Computed values

Compound & System & Theory & Remark & Result \\
\hline
amorphous InGaZnO$_{4}$ with a low mass density of 5.53 g cm⁻³ & In atom (bonded to 5 O; to 6 O without the defect; 2.57 Å from the defect) at an O vacancy holding two H (charge +2; as one H on metal and a hydroxyl; the missing O was bonded to 4 In; nearest metals In at 2.3 Å, In at 2.3 Å, In at 2.3 Å, In at 2.6 Å and Ga at 3.6 Å) & LAK on r2SCAN geometries & such values missed their lab check, which had only other elements; a learned potential made the glass & quadrupole coupling C_Q of ¹¹⁵In 329 MHz \\
non-crystalline In–Ga–Zn oxide with [In]:[Ga]:[Zn] = 4:1:1 & In atom (bonded to 6 O; 3.93 Å from the defect) at interstitial H (charge +1; as a hydroxyl; nearest metals Ga at 2.4 Å, In at 2.7 Å, In at 2.7 Å, Ga at 2.9 Å and Ga at 3.1 Å) & r2SCAN & such values missed their lab check, which had only other elements; a learned potential made the glass; the sign means little, as η is near 1 & quadrupole coupling C_Q of ¹¹⁵In 146 MHz; field-gradient asymmetry η 0.93 \\
amorphous In$_{2}$O$_{3}$ (a-In$_{2}$O$_{3}$) & In atom (bonded to 5 O; to 4 O without the defect; 3.60 Å from the defect) at an O vacancy (charge +2; the missing O was bonded to 4 In; nearest metals In at 2.2 Å, In at 2.3 Å, In at 2.3 Å, In at 2.7 Å and In at 3.6 Å) & r2SCAN & such values missed their lab check, which had only other elements; a learned potential made the glass; includes a lasting rearrangement of the glass & quadrupole coupling C_Q of ¹¹⁵In -204 MHz; field-gradient asymmetry η 0.61 \\
non-crystalline In–Ga–Zn oxide with [In]:[Ga]:[Zn] = 2:1:1 & In atom (bonded to 6 O at 2.08 to 2.24 Å), defect-free, quenched sample 1 & HSE06 on r2SCAN geometries & such values missed their lab check, which had only other elements; a learned potential made the glass & quadrupole coupling C_Q of ¹¹⁵In 216 MHz \\